Simulation summary

formula  system  functional  remark  core-level C 1s binding-energy shift (relative to C bonded to H, 2 C and Pt in gaseous Pt(MeCp)Me3, C-C 1.43 Å, C-Pt 2.33 Å, after adding the adsorbate-free surface's work function) [eV]
adsorbate-free Co (0001) facet  C atom (in C7H10Pt; bonded to H, 2 C and Pt) of reacted Pt(MeCp)Me3 (split into C7H10Pt (on Co) and 2 × CH3 (on Co)), adsorbed at a surface density of 1.19 × 10¹⁴ per cm²  PBEsol ΔSCF on r2SCAN+rVV10 geometries  not checked against measurements; other products may be lower  -0.71